{"compound": "single Nb-for-W substitution in a freestanding 2H-WS₂ monolayer strained in plane to ε_xx = ε_yy = −2%", "method": "rev-vdW-DF2", "remark": "depends on the cell's size; a carrier spreads over the cell; a lower bound, as the guest's own compounds aren't counted; not checked against measurements", "formation energy when neutral (W-rich, with Nb from bcc Nb) [eV]": -0.34, "formation energy when neutral (S-rich, with Nb from bcc Nb) [eV]": -2.79}
{"compound": "a shorted capacitor of tetragonal (P4mm) PbTiO3 (001) between Cu(001) electrodes", "system": "17 cation planes thick, ending in PbO, fcc Cu strained to fit the film, abrupt single-domain model, planes counted from the interface that the polarization points away from", "method": "r2SCAN+rVV10", "remark": "not checked against measurements; the electrode is strained by up to 8.7%", "mean cation Bader charge in cation plane 13 [e]": 1.43, "mean cation Bader charge in cation plane 14 [e]": 2.31, "mean cation Bader charge in cation plane 15 [e]": 1.43, "mean cation Bader charge in cation plane 16 [e]": 2.30, "mean cation Bader charge in cation plane 17 [e]": 1.05}
{"compound": "amorphous InGaZnO4 of low density (5.24 g/cm³)", "system": "O atom (bonded to 2 Ga and 1 Zn; to 2 Ga and 2 Zn without the defect; 2.82 Å from the defect) at interstitial H (charge +1; as a hydroxyl; nearest metals Ga at 2.4 Å, Ga at 2.5 Å, Zn at 2.9 Å, Zn at 3.1 Å and Ga at 3.2 Å)", "method": "DFT-r2SCAN", "remark": "such values missed their lab check; a learned potential made the glass; the sign means little, as η is near 1", "quadrupole coupling C_Q of ¹⁷O [MHz]": 3.94, "field-gradient asymmetry η": 0.93}
{"compound": "gaseous CuBr", "system": "name: copper monobromide", "method": "ωB97M-V//ωB97X-D3(BJ)", "change in the cation's energy on relaxing from the neutral's geometry [eV]": 0.01, "change in the anion's energy on relaxing from the neutral's geometry [eV]": -0.05}
{"compound": "hydroxylated α-Al₂O₃(0001) with 15.3 bridging OH/nm²", "system": "reaction O-H* + Si2Cl6 → O-Si(SiCl3)Cl2* + HCl (first ligand exchange; SiCl3 = trichlorosilyl), 1.37 nm² cell", "method": "transition-state theory on ωB97M-V//r2SCAN+rVV10", "remark": "r2SCAN+rVV10 missed its lab check on barriers; a more strongly bound state lies off this path", "log10 of the rate constant of crossing the barrier in s⁻¹ (from the adsorbed state, 100 °C)": 2.1, "log10 of the rate constant of crossing the barrier in s⁻¹ (from the adsorbed state, 200 °C)": 4.2, "log10 of the rate constant of crossing the barrier in s⁻¹ (from the adsorbed state, 300 °C)": 5.6, "log10 of the rate constant of crossing the barrier in s⁻¹ (from the adsorbed state, 400 °C)": 6.6}
{"compound": "wurtzite AlN with 25% Sc on the cation sublattice", "system": "(0001) film at +1% biaxial strain, one quasi-random Al36Sc12N48 cell, uniform polarization reversal through the layered hexagonal structure", "method": "DFT (LDA)", "remark": "the same calculation in r2SCAN+rVV10 missed its lab check; real films switch at far lower fields", "intrinsic coercive field from the path's steepest slope (forward) [MV/cm]": 19.1, "intrinsic coercive field from the path's steepest slope (backward) [MV/cm]": 18.6}
{"compound": "HCOOH* → COOH* + H* on EtCp-precovered Ru(0001) (1.3 EtCp/nm²)", "system": "1.59 nm² cell", "method": "optB88-vdW//rev-vdW-DF2", "remark": "not checked against measurements", "reaction energy (each species adsorbed separately) [eV]": -0.82}
{"compound": "substrate-free ZrO₂ film with a thickness of 8 cation layers, cut parallel to the (011) plane of the polar Pca21 crystal", "system": "polar axis c, 1×2 cell, with 3 × (OH⁻ added on the positive face and H⁺ added on the negative face) per 76 Å² cell", "method": "r2SCAN+rVV10", "remark": "not checked against measurements; it may have no barrier to the lower form; sensitive to the arrangement of H; only metastable; the k-mesh can miss a band edge", "electron affinity (from the bulk band edge, polarization's positive face) [eV]": 2.21, "electron affinity (from the bulk band edge, polarization's negative face) [eV]": 2.24}
{"compound": "4H-SiC", "space_group": "P63mc", "system": "Pd on Si's site, 4H polytype, hexagonal (h) Si site, charge -1, 3 unpaired electrons, no free-carrier scattering, averaged over directions", "method": "r2SCAN + T-matrix and Boltzmann transport", "remark": "this method missed its lab check on dopants that give free carriers; the defect's scattering is probably a little low; leaves out scattering by the defect's spin or reorientation", "lattice thermal conductivity at 300 K (1e17 defects/cm³) [W/(m K)]": 423, "lattice thermal conductivity at 300 K (1e18 defects/cm³) [W/(m K)]": 393, "lattice thermal conductivity at 300 K (1e19 defects/cm³) [W/(m K)]": 312, "lattice thermal conductivity at 300 K (1e20 defects/cm³) [W/(m K)]": 162}
{"compound": "Al₃Ta", "space_group": "#139", "system": "aluminum atoms randomly occupying tantalum lattice sites, D022 structure, 6.2 per 100 lattice sites, or 25% of the Ta sites, atoms at rest, averaged over directions", "method": "PBEsol + Kubo-Greenwood", "remark": "not checked against measurements; the host has few or slow carriers, so it may be off severalfold; spin-orbit coupling, which is left out, would probably raise it", "residual resistivity [μΩ cm]": 178, "residual resistivity per defect concentration [μΩ cm per % of sites]": 28}
{"compound": "freestanding HfO₂ membrane with (010) faces and 6 cation layers, derived from the monoclinic P21/c polymorph", "system": "with 2 × (O replaced by 2 F) on each face per 26 Å² cell", "method": "r2SCAN+rVV10", "remark": "not checked against measurements", "surface energy (mean of both faces, relative to the crystal and free HF and H2O at 0 K) [J/m²]": -1.1, "energy relative to the bulk monoclinic (P21/c) phase and free HF and H2O at 0 K [meV per cation]": -288.9, "energy change from the bare film (per O replaced by 2 F, taking up HF and giving off H2O, negative if favorable) [eV]": -2.343, "magnitude of the difference between its faces' vacuum levels [eV]": 0.00, "change in ionisation energy from the bare film (from the bulk band edge, mean of both faces) [eV]": 0.82}
{"compound": "a Si dangling bond (backed by three Si) near the interface of HfO2 on Si(001)", "system": "0.7 Å into the Si from interface 2, the lower (001) face of Si against HfO2, total charge 0, reaction: Si• + H2 → Si-H + H", "method": "RPBE", "remark": "one path at one site in one model; the released atom ends up bonded, not free; the same calculation in HSE06 missed its lab check", "forward barrier [eV]": 0.96, "reverse barrier [eV]": 0.98, "reaction energy (final less initial state) [eV]": -0.02}
{"compound": "clean molybdenum (110) surface", "system": "MoO2Cl2 adsorbed on a full inhibitor layer of N,N-dimethylaniline (bound by PhNMe2 → C8H10N* + ½ H2; 2.0 per nm²), 1.54 nm² cell", "method": "optB88-vdW//r2SCAN+rVV10", "remark": "not checked against measurements", "molecular adsorption energy (negative if bound) [eV]": -2.75}
{"compound": "Al", "space_group": "#225", "system": "substitutional titanium dopant (TiAl), 108-site supercell", "method": "DFT-r2SCAN", "magnetic moment of Ti [μB]": 0.00}
{"compound": "the aqueous cleavage of the Si-N bond of Si(NH2)-NH at a corner of the cage Si4(NH)6, whose other corners bear H (a cluster model of silicon nitride) by HF2⁻", "system": "3 further explicit waters, etchant at 1 mol/L, an alternative to the lowest path found, associative path", "method": "LC-ωPBE-D3(BJ)/SMD//B3LYP-D4", "remark": "this method missed its lab check; ωB97M-V's Si-N barriers are far below those from measured etch rates", "Gibbs energy barrier at 25 °C (largest rise from the reactants or any minimum reached first) [kJ/mol]": 42.0}
{"compound": "the reaction Al(acac)(CH3)2* → Al(acac)(CH3)* + CH3* on Al/Ir-terminated IrAl(110)", "system": "acac: acetylacetonate", "method": "rev-vdW-DF2", "remark": "this method missed its lab check", "energy of the transition state relative to the gas-phase reactant [eV]": -1.67}
{"compound": "an N vacancy near the interface of Si3N4 on Si(001)", "system": "0.3 Å into the amorphous Si3N4 from interface 1, total charge +1, reaction: among the atoms of the N vacancy + H2, a step that breaks H-H and forms Si-H, Si-N and Si-H", "method": "DFT-r2SCAN", "remark": "one path at one site in one model; not checked against measurements", "reaction energy (final less initial state) [eV]": -2.21}
{"compound": "gas-phase dissociative electron attachment e⁻ + AlBr3(PMe3) → AlBr2(PMe3)⁻ + Br", "method": "r2SCAN-D4//ωB97X-D3(BJ)", "remark": "not checked against measurements", "thermochemical threshold energy at 0 K [eV]": 3.13}
{"compound": "clean tungsten (110) surface", "system": "Mo(CO)6 adsorbed on a full inhibitor layer of bis(dimethylamino)dimethylsilane (bound by SiMe2(NMe2)2 → SiC4H12N* + C2H6N*; 1.3 per nm²), 1.48 nm² cell, gas at 10 Pa", "method": "transition-state theory on optB88-vdW//r2SCAN+rVV10", "remark": "not checked against measurements; it binds more strongly between the inhibitors; with estimated vibrations", "log10 of the equilibrium fractional coverage by the intact molecule, ignoring reactions (250 °C)": -8.1}
{"compound": "gaseous CoMe2⁺", "system": "cation of: dimethylcobalt", "method": "ωB97M-V//ωB97X-D3(BJ)", "ground-state spin multiplicity": 3}
{"compound": "non-crystalline Ga₂O₃", "system": "Ga atom (bonded to 4 O at 1.81 to 1.90 Å) (the lower in coupling of 2 such), defect-free, quenched sample 1", "method": "HSE06 on r2SCAN geometries", "remark": "such values missed their lab check; a learned potential made the glass", "quadrupole coupling C_Q of ⁷¹Ga [MHz]": -23.3}
{"compound": "rock-salt MgO", "system": "(111) film at +1% biaxial strain, space group R-3m", "method": "r2SCAN+rVV10", "remark": "not checked against measurements", "share of O in the valence band edge": 0.98, "share of O in the conduction band edge": 0.51, "share of Mg in the conduction band edge": 0.49}
{"compound": "amorphous GaZnO_x (Ga/Zn = 1/2)", "system": "Ga atom (bonded to 4 O at 1.82 to 1.88 Å) (the higher in coupling of 2 such), defect-free, quenched sample 2", "method": "HSE06 on r2SCAN geometries", "remark": "such values missed their lab check; a learned potential made the glass", "quadrupole coupling C_Q of ⁷¹Ga [MHz]": 19.4}
{"compound": "the gas-phase dissociative ionization e⁻ + RuF2(CO) → RuF2⁺ + CO + 2 e⁻", "method": "PBE0-D3(BJ)//ωB97X-D3(BJ)", "remark": "not checked against measurements", "thermochemical threshold energy at 0 K [eV]": 11.52}